Computed values

orthorhombic Ca-Ru-Zn compound Ca3Ru2Zn9 (Immm, #71) was studied in r2SCAN, where its Ca 3d PDOS at E_F (states/eV/Ca atom) equals 0.41, its Ru 4d PDOS at E_F (states/eV/Ru atom) equals 0.77 and its Zn 3d PDOS at E_F (states/eV/Zn atom) equals 0.009.
Within r2SCAN, tetragonal Mn-Fe-Rh compound MnFe2Rh9 (P4/mmm, #123) is found to have a Mn 3d PDOS at E_F (states/eV/Mn atom) of 0.46, a Fe 3d PDOS at E_F (states/eV/Fe atom) of 0.46 and a Rh 4d PDOS at E_F (states/eV/Rh atom) of 0.93.
tetragonal Hf-Zr-Cu compound Hf3ZrCu2 (P4mm, #99) was studied in r2SCAN, where its Hf 5d PDOS at E_F (states/eV/Hf atom) equals 0.39, its Zr 4d PDOS at E_F (states/eV/Zr atom) equals 0.48 and its Cu 3d PDOS at E_F (states/eV/Cu atom) equals 0.061.
Within r2SCAN, Y2Ru2Sn2C (C2/m) is found to have an Y 4d PDOS at E_F (states/eV/Y atom) of 0.71, a Ru 4d PDOS at E_F (states/eV/Ru atom) of 0.66, a Sn 5s PDOS at E_F (states/eV/Sn atom) of 0.029, a Sn 5p PDOS at E_F (states/eV/Sn atom) of 0.24 and a C 2p PDOS at E_F (states/eV/C atom) of 0.15.
Within r2SCAN, hexagonal palladium indium telluride Pd6In2Te (P-62m, #189) is found to have a Pd 4d PDOS at E_F (states/eV/Pd atom) of 0.16, an In 5s PDOS at E_F (states/eV/In atom) of 0.079, an In 5p PDOS at E_F (states/eV/In atom) of 0.19, a Te 5s PDOS at E_F (states/eV/Te atom) of 0.043 and a Te 5p PDOS at E_F (states/eV/Te atom) of 0.31.
tetragonal Hf-Pd-Al compound HfPd12Al3 (P4/mmm, #123) was studied in r2SCAN, where its Hf 5d PDOS at E_F (states/eV/Hf atom) equals 0.43, its Pd 4d PDOS at E_F (states/eV/Pd atom) equals 0.60 and its Al 3p PDOS at E_F (states/eV/Al atom) equals 0.14.
Within r2SCAN, hexagonal yttrium ruthenium boride YRuB (P-6m2, #187) is found to have an Y 4d PDOS at E_F (states/eV/Y atom) of 0.56, a Ru 4d PDOS at E_F (states/eV/Ru atom) of 0.32 and a B 2p PDOS at E_F (states/eV/B atom) of 0.18.
orthorhombic Np-Ga compound NpGa4 (Imma, #74) was studied in r2SCAN, where its Np 6d PDOS at E_F (states/eV/Np atom) equals 0.26, its Np 5f PDOS at E_F (states/eV/Np atom) equals 0.39, its Ga 4s PDOS at E_F (states/eV/Ga atom) equals 0.040 and its Ga 4p PDOS at E_F (states/eV/Ga atom) equals 0.14.
Within r2SCAN, TaAl2 (Cmcm) is found to have a Ta 5d PDOS at E_F (states/eV/Ta atom) of 0.55 and an Al 3p PDOS at E_F (states/eV/Al atom) of 0.10.
TiNbAs (Pnma) was studied in r2SCAN, where its Ti 3d PDOS at E_F (states/eV/Ti atom) equals 0.85, its Nb 4d PDOS at E_F (states/eV/Nb atom) equals 0.46, its As 4s PDOS at E_F (states/eV/As atom) equals 0.009 and its As 4p PDOS at E_F (states/eV/As atom) equals 0.072.
Within r²SCAN+U, triclinic Mn7Fe(PO4)12 (P1, #1) is found to have a Mn 3d PDOS at E_F (states/eV/Mn atom) of 0.11, a Fe 3d PDOS at E_F (states/eV/Fe atom) of 0.059, a P 3p PDOS at E_F (states/eV/P atom) of 0.004 and an O 2p PDOS at E_F (states/eV/O atom) of 0.44.
tetragonal Rh-Ir compound Rh2Ir3 (I4/mmm, #139) was studied in r2SCAN, where its Rh 4d PDOS at E_F (states/eV/Rh atom) equals 1.05 and its Ir 5d PDOS at E_F (states/eV/Ir atom) equals 1.04.